Compound  System  Functional  Remark  Result
(0001) face of ruthenium with atomic oxygen adsorbed in one of every four hcp hollows (2×2 periodicity)  reaction HfCl4 → HfCl3* + Cl*, slab cell with a surface area of 1.01 nm²  rev-vdW-DF2//r2SCAN+rVV10  not checked against measurements  reaction energy with the products still adsorbed and the surface annealed, referenced to the separated reactants -2.30 eV
surface reaction HF(ads) + O(ads) → OH(ads) + F(ads) on Mo(110) bearing 6.2 preadsorbed O per nm²  lateral cell area: 1.12 nm²  rev-vdW-DF2  not checked against measurements  ΔE_rxn (species adsorbed separately) -0.64 eV